Simulation summary

r2SCAN meta-GGA gives amorphous Co54Ta19Ni18B9 (remark: a learned potential made the glass) a volumetric mass density of 11.09 g/cm³, an average atomic coordination of 12.1, a mean bond length of 2.537 Å and an energy of formation of 0.00241 eV per atom.
r2SCAN+rVV10 predicts that non-crystalline TaAlNbOx (Ta:Al:Nb = 62:21:17) (remark: a learned potential made the glass) has a volumetric mass density of 6.226 g/cm³, a Young's modulus of elasticity of 88.7 GPa, an average cation coordination of 5.32, a mean bond length of 1.923 Å and an energy of formation of -3.02 eV per atom.
r2SCAN+rVV10 predicts that non-crystalline Si-Al-Zr-O-N (cation ratio Si:Al:Zr = 56:25:19, N/(N+O) = 0.24) (remark: a learned potential made the glass) has a volumetric mass density of 3.353 g/cm³, a Young's modulus of elasticity of 124 GPa, an average cation coordination of 4.41, a mean bond length of 1.814 Å and an energy of formation of -2.62 eV per atom.
r2SCAN+rVV10 predicts that non-crystalline Sn-doped In₂O₃ (8 cation % Sn) (remark: a learned potential made the glass) has a volumetric mass density of 6.911 g/cm³, a Young's modulus of elasticity of 118 GPa, an average cation coordination of 5.64, a mean bond length of 2.158 Å and an energy of formation of -1.78 eV per atom.
r2SCAN+rVV10 predicts that amorphous Sn72Ga18In10 oxide (remark: a learned potential made the glass) has a volumetric mass density of 6.442 g/cm³, a Young's modulus of elasticity of 129 GPa, an average cation coordination of 5.65, a mean bond length of 2.053 Å and an energy of formation of -1.78 eV per atom.
r2SCAN+rVV10 predicts that non-crystalline Al-Si-B-O-N (cation ratio Al:Si:B = 45:39:16, N/(N+O) = 0.44) (remark: a learned potential made the glass) has a volumetric mass density of 2.858 g/cm³, a Young's modulus of elasticity of 161 GPa, an average cation coordination of 4.00, a mean bond length of 1.737 Å and an energy of formation of -2.12 eV per atom.
r2SCAN+rVV10 gives non-crystalline In-Sn-Ga-O (cation ratio In:Sn:Ga = 69:16:15) (remark: a learned potential made the glass) a volumetric mass density of 6.674 g/cm³, a Young's modulus of elasticity of 116 GPa, an average cation coordination of 5.59, a mean bond length of 2.117 Å and an energy of formation of -1.81 eV per atom.
r2SCAN+rVV10 predicts that non-crystalline HfTaYOx (Hf:Ta:Y = 71:15:14) (remark: a learned potential made the glass) has a volumetric mass density of 8.636 g/cm³, a Young's modulus of elasticity of 129 GPa, an average cation coordination of 6.38, a mean bond length of 2.115 Å and an energy of formation of -3.64 eV per atom.
r2SCAN meta-GGA gives a-Fe–Si–P (74 at.% Fe, 10 at.% Si and 16 at.% P) (remark: a learned potential made the glass) a volumetric mass density of 6.924 g/cm³, an average atomic coordination of 12.2, a mean bond length of 2.558 Å and an energy of formation of -0.137 eV per atom.
a learned potential predicts that non-crystalline Si-Ta-O-N (cation ratio Si:Ta = 78:22, N/(N+O) = 0.23) has a volumetric mass density of 3.644 g/cm³, a total atomic number density of 69.66 atoms/nm³ and a mean coordination of the cations of 4.212.
r2SCAN+rVV10 gives non-crystalline Sn–Ge–S (11 at.% Sn, 50 at.% Ge and 39 at.% S) (remark: a learned potential made the glass) a volumetric mass density of 4.304 g/cm³, a Young's modulus of elasticity of 45.5 GPa, an average atomic coordination of 3.19, a mean bond length of 2.455 Å and an energy of formation of -0.140 eV per atom.
r2SCAN+rVV10 predicts that non-crystalline AlSrHfNbOx (Al:Sr:Hf:Nb = 28:27:23:22) (remark: a learned potential made the glass) has a volumetric mass density of 5.312 g/cm³, a Young's modulus of elasticity of 91.6 GPa, an average cation coordination of 5.76, a mean bond length of 2.165 Å and an energy of formation of -3.31 eV per atom.